First-principles data

| Crystal | Symmetry | System | Functional | Remark | Result |
|---|---|---|---|---|---|
| amorphous indium gallium oxide with an atomic In:Ga ratio of 1:1 | - | Ga atom (bonded to 4 O at 1.85 to 1.89 Å), no defects, quench #7 | r2SCAN with semicore states | such values missed their lab check; a learned potential made the glass | C_Q(⁷¹Ga) -11.7 MHz |
| uncovered (111) face of rhodium | - | band of the symmetric Rh-O stretch of O bonded to C and three Rh (mixed with the motion of the slab's own bonds; skeletal bend at Rh bonded to O and 9 Rh; one mode per cell) at the reacting site before the step OMe* → O* + CH3* (earlier: OMe is adsorbed alone), in-plane cell area of 1.0 nm² | DFT-PBEsol | not checked against measurements | infrared band strength per cell for out-of-plane polarisation 0.8 km/mol |
| Al3Zr | I4/mmm, tetragonal | free-standing [100] nanowire (d = 0.62 nm), D0₂₃ structure, 7 atoms per repeat unit, composition Al5Zr2 | PBEsol on rescaled r2SCAN geometries | - | largest local magnetic moment on any atom 0.48 Bohr magnetons; lowest site magnetic moment (largest moment taken as positive) -0.02 Bohr magnetons; sum of local magnetic moments per 7-atom cell 0.50 Bohr magnetons |
| free-standing (-111) slab of monoclinic (P21/c) ZrO2 with 6 cation layers | - | Zr-site Lu doping at mid-thickness, 2 Lu and 1 vacant O site per 44 Å² of film, uncapped | r2SCAN+rVV10 | not checked against measurements; the k-mesh can miss a band edge; 4f levels left out | ionization energy of the surface with the higher vacuum level 6.85 eV; ionization energy of the surface with the lower vacuum level 6.80 eV; electron affinity χ on the side with the higher vacuum level 3.07 eV; electron affinity of the surface with the lower vacuum level 3.02 eV; calculated VBM–CBM gap (counting any surface states) 3.78 eV |
| AlNi3 | Pm-3m, cubic | randomly distributed Al vacancies, 2.9 per 100 lattice sites, i.e. 12% of the Al sublattice, ferromagnetic initialization | DFT-PBEsol | - | ρ_calc 7.75 g/cc; volume change relative to the perfect crystal with the same number of lattice sites (uncertainty at least 0.5 percentage points) -1.4 % |
| alpha-Al2O3 | R-3c | C on O's site next to Zr on Al's site, charge +1, atom: O with 3 Al at 1.81 to 2.11 Å and 1 Zr at 1.98 Å, 2.0 Å from the defect | PBEsol ΔSCF on r2SCAN geometries | such values missed their lab check | O 1s XPS chemical shift relative to the defect-free host 0.19 eV |
| 4H-CSi | - | pair made of vanadium at the Si position and antisite C on the Si sublattice, 4H polytype, charge -1, spin 1, on the quasi-cubic site of Si and the quasi-cubic site of Si, about C1 symmetry, nucleus: Si with 4 C at 1.85 to 1.90 Å, 3.03 Å from the atom with the most spin | PBEsol on HSE06 geometries | - | net unpaired spin inside the atomic Voronoi polyhedron 0.012 electrons |
| PtSi | Pnma | free-standing 1.68 nm thick (100) film, 24 atomic layers, both faces Si-terminated and cut 0.96 Å above the next Pt layer, 300 K, current along [001] | RPBE on rescaled r2SCAN geometries | not checked against measurements | width-normalized ballistic conductance 7.93 G₀/nm; ballistic Landauer conductance per cross-sectional area G/A 0.361 ×10¹⁵ S/m²; ballistic conductance per unit area relative to bulk 0.940; bulk-normalized conductivity (CRTA, same τ as bulk) 0.680 |
| cluster of 4 Nb atoms on pristine, unpassivated wurtzite ZnO(10-10) | - | - | r2SCAN+rVV10 | this method missed its lab check; reactions weren't searched for, so a lower one may exist | ΔE (surface-bond-breaking vs lowest-energy intact configuration) -3.19 eV |
| bond scission in SiH3CH3* giving CH3* and SiH3* on the Si-terminated (10-12) facet of NbSi2 bearing 13.7 Si adatoms per nm² | - | in-plane cell area 1.53 nm² | harmonic transition-state theory on RPBE//rev-vdW-DF2 | the surface itself rearranges; the layer rearranges into a higher form than its reference, and a lower one may exist; the layer has a lower arrangement that the search missed | base-10 logarithm of the per-site reverse rate constant in s⁻¹ at 300 °C and unit coverages -13.3 |
| wurtzite AlN | - | W_Al, defect charge +2, spin magnetic moment 1 μB | DFT-PBEsol | from a small supercell, whose images affect the defect strongly; the force constants are rough; sensitive to a small gap between the defect's levels | spring constant along the W–N axis for each of the 2 nearest N atoms 17.8 eV/Å²; W–N stretching force constant for the 3rd nearest N atom 17.7 eV/Å²; spring constant along the line from tungsten to the 4th closest nitrogen atom 15.1 eV/Å² |
| m-HfO2 | - | Zr_Hf-Sn_Hf associate, charge -1, spin 1/2, about C1 symmetry, nucleus: O with 3 Hf at 2.12 to 2.19 Å and 1 Sn at 2.31 Å, 2.31 Å from the atom with the most spin | hybrid DFT (HSE06) | this charge is never the stable one | atomic p spin population ρp (PAW sphere) 0.059 electrons |
| H–Si(111) (one H on each surface Si) | - | ordered monolayer of the alkene C9H10 (Si-H* + R-CH=CH2 → Si-CH2CH2R*, R = benzyl), 2-molecule cell, 3.13 molecules/nm² | optB88-vdW on rev-vdW-DF2 geometries | this kind of calculation missed its lab check; such changes were mostly too negative | work function shift ΔΦ on coating (vacuum-level step, excluding band bending) -0.45 eV |
| AuAl2 | Fm-3m | dissolved Na, rich limits set by the pure elements or spontaneous vacancies, ignoring other compounds | DFT (r2SCAN) | this method missed its lab check | equilibrium Ea for Al-vacancy-assisted diffusion from the ground-state site, Au-rich 1.99 eV; activation energy for Al-vacancy-mediated diffusion at equilibrium under Al-rich conditions, referenced to the most stable site 2.72 eV |
| amorphous In-Zn oxide (In:Zn = 1:1) | - | In atom (neighbours O at 2.12, 2.25, 2.26, 2.30 and 2.33 Å; H at 1.79 Å; nearest metal In at 3.15 Å; 1.79 Å from the defect) at interstitial H (charge -1; as H on metal; nearest metals In at 1.8 Å, Zn at 2.6 Å, In at 3.1 Å, Zn at 3.1 Å and Zn at 3.1 Å) | HSE06 ΔSCF on r2SCAN geometries | not checked against measurements; a learned potential made the glass; usually not the lowest form at this charge; without the cell's charged background, about 0.2 eV higher per unit of positive charge | EB(In 3d) − ⟨EB(In 3d, defect-free film)⟩ -0.40 eV |
| amorphous oxide with a metal composition of In:Ga:Zn = 2:3:1 | - | Ga atom (with a share of the trapped electrons; neighbours O at 1.86, 1.90 and 1.91 Å; nearest metal In at 2.61 Å; 1.95 Å from the defect) at an O vacancy with one H 4.2 Å away (charge -1; as H on metal; the missing O was bonded to 2 In and 2 Ga; the metals nearest to the vacant site are In at 1.6 Å, Zn at 1.8 Å, Ga at 1.9 Å, Ga at 3.1 Å and Ga at 3.6 Å) | DFT (r2SCAN) | such values missed their lab check; a learned potential made the glass; it may ionize in a larger cell; metals trap two of the electrons, and in HSE06 such forms are almost never as stable as charge +1 | C_Q(⁷¹Ga) -14.2 MHz; EFG asymmetry parameter η 0.46 |
| the gas-phase abstraction MoO2F2 + SiCl3 → MoO2F + SiCl3F | - | - | ωB97M-V//ωB97X-D3(BJ) | this method missed its lab check on activation energies | H(TS) − H(separated reactants) at 298 K on the doublet (S = 1/2) surface 1.1 kJ/mol |
| amorphous Si3N4 with 4.3 F and 4.3 NH per nm² | - | etch step (*N)3SiF + CH3F(g) → (*N)2SiF2 + *N(CH3) (CH3F breaking the Si-N back bond), at the Si that starts bonded to F at 1.58, N at 1.73, N at 1.77 and N at 1.80 Å, whose 1.80 Å bond breaks, 1.16 nm² cell | rev-vdW-DF2//r2SCAN+rVV10 | not checked against measurements; one patch of a glass that a learned potential made; one site of one small amorphous model; the surface is metastable, as it has a lower form | energy change on adsorption of the intact reactant (negative if bound) -0.37 eV |
| polar o-ZrO2 co-doped on the cation sublattice with Zn (6.25%) and W (6.25%) | - | σ = 0, Zr28Zn2W2O64 SQS (one configuration), monodomain, direction 1 = longest axis, direction 3 = +P defined from the fluorite structure | hybrid DFT (HSE06) | not checked against measurements | stiffness matrix element C11 240 GPa; stiffness matrix element C22 355 GPa; stiffness matrix element C33 362 GPa; stiffness matrix element C23 115 GPa; stiffness matrix element C13 60 GPa; stiffness matrix element C12 89 GPa |
| Ru | Fm-3m, cubic | uniaxial tension along [100] superimposed on a constant hydrostatic pressure of 8 GPa, other stress components relaxed, stress and strain relative to the hydrostatic state | DFT-PBEsol | - | true stress at 1% elongation 3.63 GPa; true stress at 2.5% elongation 8.99 GPa; true stress at 5% elongation 18.4 GPa; true stress at 7.5% elongation 27.4 GPa |
| amorphous oxide with a metal composition of In:Ga:Zn = 3:2:1 | - | O atom (bonded to 3 In and 1 Zn at 1.92 to 2.44 Å), no defects, quench #4 | LAK on r2SCAN geometries | such values missed their lab check; a learned potential made the glass | NQCC C_Q for ¹⁷O -2.47 MHz |
| reaction IrCp(CO)2* + O* → Ir(cyclo[CCHCHCHCH])(CO)2* + OH* on Ir(211) precovered with 7.7 O per nm² | - | in-plane cell area 1.82 nm² | harmonic transition-state theory on rev-vdW-DF2 | this method missed its lab check on clean surfaces' barriers; an adsorbed state may be short-lived; may be too fast, as any rise to the separated fragments isn't counted | common logarithm of the rate constant of the forward reaction in s⁻¹ per site, at 200 °C and unit coverages 1.9; common logarithm of the rate constant of the forward reaction in s⁻¹ per site, at 300 °C and unit coverages 3.8; common logarithm of the rate constant of the forward reaction in s⁻¹ per site, at 400 °C and unit coverages 5.3 |
| SiO2/Si0.5Ge0.5(001) stack with the Si0.5Ge0.5 coherently strained to silicon | - | Si atom (bonded to 3 O at 1.63 to 1.65 Å and 1 Si at 2.41 Å; 1.5 Å from the defect's centre; 1.3 Å into the amorphous SiO2 from the interface) at an O vacancy (charge 0; 2.7 Å into the amorphous SiO2 from the interface) in a stack | r2SCAN ΔSCF on HSE06 geometries | atoms' shifts narrowly missed their lab check; one small model of the interface; the alloy is an ordered stand-in; the frozen core made Si's shifts 12% too large in test molecules; includes this model's interface dipole | Si 2p CLS vs. the mean BE in the defect-free Si0.5Ge0.5 interior 3.16 eV |
| the aqueous equilibrium [TiO(C2H3O2)(OH)3(H2O)]²⁻ + C2H4O2 ⇌ [TiO(C2H3O2)2(OH)2]²⁻ + 2 H2O | - | ligand, in any protonation state: acetate | r2SCAN-D4/SMD//B3LYP-D4 with no outer waters | not checked against measurements, and ωB97M-V/SMD's mean absolute error on binding constants is 9.3 log units | log10(Keq) at T = 25 °C 7.8 |
| Al3Nb | I4/mmm, tetragonal | D0₂₂ type, tensile loading along [100] superimposed on 2 GPa hydrostatic tension held fixed, remaining stresses relaxed, stress and strain referred to the hydrostatically stretched state | DFT (r2SCAN) | past the first instability in r2SCAN | strain enthalpy at 15% tensile strain 199.9 meV per atom; strain enthalpy at 15.7% tensile strain 215.8 meV per atom; strain enthalpy at 16.2% tensile strain 227.9 meV per atom; strain enthalpy at 16.9% tensile strain 241.7 meV per atom; strain enthalpy at 17.5% tensile strain 254.2 meV per atom |
| the aqueous half-reaction [Cu(C9H6NO)(H2O)4]⁺ + e⁻ ⇌ [Cu(C9H6NO)(H2O)] + 3 H2O | - | ligand, in any protonation state: 8-hydroxyquinolinate | PBE0-D3(BJ)/SMD//B3LYP-D4 with no outer waters and a literature proton hydration energy | the same calculation in ωB97M-V/SMD missed its lab check; the method's mean absolute error on like measurements is 0.38 V | E⁰ vs. standard hydrogen electrode 0.07 V |
| atomic chlorine incorporated interstitially just below the Si-terminated (10-12) facet of TaSi2 | - | 1.0 Cl atoms/nm², lowest-energy site 2.15–4.3 Å below the surface | RPBE on rescaled rev-vdW-DF2 geometries | the same calculation in rev-vdW-DF2 missed its lab check on pure metals; metastable, as a structure with a displaced host atom lies over 1 eV lower; reference state: a host atom moved far off its site | ΔE vs. Cl(ads) 8.19 eV |
| AbbA–BccB–CbbC–BccB-stacked 4L GaSe | - | sites labeled bottom to top, uppercase for anions and lowercase for cations | rev-vdW-DF2 with spin-orbit coupling | not checked against measurements | contribution of layer 1 from the bottom to the conduction band minimum 22 %; contribution of layer 2 from the bottom to the conduction band minimum 29 %; contribution of layer 3 from the bottom to the conduction band minimum 28 %; contribution of layer 4 from the bottom to the conduction band minimum 20 % |
| amorphous gallium zinc oxide with an atomic Ga:Zn ratio of 1:5 | - | O atom (of a hydroxyl; neighbours Zn at 2.01 Å (which has 4 O), Zn at 2.01 Å (4 O), Zn at 2.04 Å (4 O); H at 0.977 Å; 0.98 Å from the defect) at interstitial H (charge +1; as a hydroxyl; nearest metals Zn at 2.4 Å, Zn at 2.5 Å, Zn at 2.6 Å, Zn at 2.6 Å and Ga at 2.8 Å) | HSE06 ΔSCF on r2SCAN geometries | a learned potential made the glass; without the cell's charged background, about 0.2 eV higher per unit of positive charge | EB(O 1s) − ⟨EB(O 1s, defect-free film)⟩ 1.60 eV |
| amorphous In-Zn oxide (In:Zn = 5:1) | - | H atom (neighbours In at 1.75 Å (which has 4 O), In at 2.21 Å (4 O); nearest O at 2.79 and 2.85 Å) at an O vacancy holding one H (charge -1; as H on metal; the missing O was bonded to 4 In; nearest metals In at 1.9 Å, In at 2.0 Å, In at 2.3 Å, In at 2.9 Å and Zn at 3.7 Å) | HSE06 on r2SCAN geometries | such values missed their lab check, which had only other elements; a learned potential made the glass; it may ionize in a larger cell; metals trap two of the electrons, and in HSE06 such forms are almost never as stable as charge +1 | nuclear quadrupole coupling constant C_Q of ²H 0.053 MHz; EFG asymmetry parameter η 0.31 |
| clean C54-TiSi2(001) | - | C atom (in CH3O; bonded to 3 H and O) of reacted SiMe3(OMe) (split into C3H9Si (on Si and Ti) and CH3O (on Ti)), coverage = 0.64/nm2 | PBEsol ΔSCF on r2SCAN+rVV10 geometries | its lab check passed, but had no case like this; the thin slab distorts; the surface is metastable, as it has a lower form; other products may be lower | C 1s binding energy (referenced to the Fermi level, calibrated to one measured line) 286.53 eV |
| amorphous form of InGaZnO4 | - | Zn atom (bonded to 4 O; 2.82 Å from the defect) at interstitial H (charge +1; as a hydroxyl; nearest metals Zn at 2.6 Å, In at 2.6 Å, Ga at 2.6 Å, In at 2.7 Å and Zn at 2.8 Å) | HSE06 on r2SCAN geometries | such values missed their lab check; a learned potential made the glass; includes a lasting rearrangement of the glass | zinc-67 quadrupolar coupling C_Q 24.4 MHz |